Simulation summary

crystal	case	method	remark	Gibbs free energy rise ΔG (25 °C, between the two barrier-defining points of ωB97M-V) [kJ mol⁻¹]
the aqueous cleavage of the Si-Si bond of SiHF-Si on an edge of a ten-atom cage cut from silicon and capped with H, as on a (100) face (a cluster model of silicon) by HF	3 further explicit waters, etchant at 1 mol/L, associative path	B3LYP-D4/C-PCM	this method missed its lab check; B3LYP-D4 and ωB97M-V disagree, so the saddle may be misplaced	102.2
hydrolysis of the Zr–O bond in the ZrO2 cluster model Zr(OH)2F-OZr(OH)3 by H2O in aqueous solution	hydrolysis in pure water, 3 additional explicit water molecules	B3LYP-D4/C-PCM	this method missed its lab check; the metal has fewer neighbors than in many solids, so may react far more easily than its film; the metal may hold too few waters; ωB97M-V's barriers on metals are below measured ones; forms with a further bridge, which can be much lower, were left out	53.0